Task: estimate the ωB97X-D3(BJ) result for gaseous Sb(SH)3⁺ (doublet, cation of: tris(sulfanyl)antimony).
Answer: shortest center-to-ligand Sb-S distance 2.349 Å, maximum Sb–S distance (central atom to ligand) 2.470 Å, smallest S–Sb–S valence angle 69 degrees and maximum bond angle θ(S-Sb-S) 97 degrees